{"compound": "PbGe2Si7", "space_group": "R3m", "method": "PBEsol", "density of states within about 0.2 eV of the Fermi level [states/eV per atom]": 0.122, "shear modulus (Hill average) [GPa]": 42.11, "Young's modulus (Hill average) [GPa]": 106.6, "elastic constant C11 [GPa]": 137.2, "elastic constant C12 [GPa]": 51.17, "elastic constant C13 [GPa]": 39.57}
{"compound": "Ni2PdO4", "space_group": "Cmmm, No. 65", "method": "PBEsol", "remark": "not the ground state", "Poisson's ratio (Hill average)": 0.329, "longitudinal speed of sound in a polycrystal [km/s]": 5.014, "transverse speed of sound in a polycrystal [km/s]": 2.530, "elastic Debye temperature [K]": 387.4}
{"compound": "fluorite-type SrCl2", "space_group": "Fm-3m, No. 225", "system": "-0.8% uniaxial deformation along [110]", "method": "evGW0@r2SCAN", "computed smallest direct gap [eV]": 8.597, "measured": "unstrained SrCl2 (Fm-3m): band gap 7.5 eV"}
{"compound": "Y2Se3", "space_group": "P2_1/m, No. 11", "method": "PBEsol", "formation energy [eV per atom]": -1.87}
{"compound": "Ca3SbBr3", "space_group": "Pm-3m", "method": "r²SCAN", "lattice constant a [Å]": 6.101, "density [g/cm³]": 3.522, "mean distance to the nearest neighbour [Å]": 3.051, "mean distance from Br to its 4 nearest neighbours [Å]": 3.051}
{"compound": "Zr3C2N", "space_group": "I4/mmm", "method": "SevenNet-l3i5 (machine-learned potential)", "remark": "without LO-TO splitting", "highest zone-center phonon frequency [cm⁻¹]": 571}
{"compound": "RbMgInBr6", "space_group": "P312, No. 149", "method": "PBEsol", "lowest optical phonon at the zone centre (negative if imaginary) [cm⁻¹]": 39.09, "mean electronic relative permittivity": 3.165, "long-wavelength refractive index (mean over directions)": 1.779, "birefringence (extraordinary less ordinary index)": -0.155}
{"compound": "XeF2", "space_group": "I4/mmm, No. 139", "system": "at a pressure of 4 GPa", "method": "vdW-DF3-opt1", "remark": "without LO-TO splitting", "highest zone-center phonon frequency [cm⁻¹]": 485}